PET-OMat-S (machine-learned potential) predicts that Co3PdB2 (No. 42) (-3% strain applied along the [001] axis) has a cell volume per atom of 9.5 Å³/atom.